Simulation summary

| Compound | Space group | Method | Remark | E_f [eV/atom] |
|---|---|---|---|---|
| WTi₂O₆ | C2 | DFT (PBEsol) | - | -2.46 |
| Ba₂ScTaO₆ | P4/mmm | HSE06 hybrid DFT | - | -3.34 |
| ScNiZn₄ | P6̄m2 | HSE06 hybrid DFT | doubtful: it includes the strain energy of another functional's geometry | -0.29 |
| Sr2Al2O5 | C2/m | r2SCAN+D3(BJ)-ATM | - | -3.19 |
| La₂InN | P6₃/mmc | LAK | doubtful: it includes the strain energy of another functional's geometry | -0.93 |
| WTiS₂Se₂ | P3m1 | rVV10 | - | -0.89 |
| CaNi₄S₄O₄ | C2/m | DFT (PBEsol) | - | -0.82 |
| AsSBr | P6₃mc | PET-OMat-S+D3(BJ) (machine-learned potential) | - | -0.42 |
| Cu₂PS₄ | I4̄2m | WC | - | -0.26 |
| HfZrTiSeS₅ | Cm | r2SCAN+D3(BJ) | - | -1.72 |
| LaIrGa₃ | I4mm | AM05 | doubtful: it includes the strain energy of another functional's geometry | -0.65 |
| Sc₂PdAu₃ | P4mm | HSE06 hybrid DFT | - | -0.92 |